r2SCAN+SOC gives a Ba1 Sn1 Zn1(11-20) slab [P6₃/mmc] (9.3-Å-thick slab) an electron affinity χ of 2.91 eV.
HSE12s predicts that an Ag2 Si1 Te3(010) slab [Cmc2₁] (11.4-Å-thick slab) has an ionisation energy of 5.58 eV.
HSE06 gives Cs1 K1 P2 Zn2 [C2/m] a calculated energy gap of 1.29 eV.
r²SCAN predicts that the Sn_Al defect in Al1 Co1 Cu1 Ni1 [F-43m] (1 of 8 replaced) has an a-axis length of 5.664 angstrom, a mean dopant-site bond length (CN = 8) of 2.513 angstrom and a per-atom volume change ΔV/V0 of 1.944 %.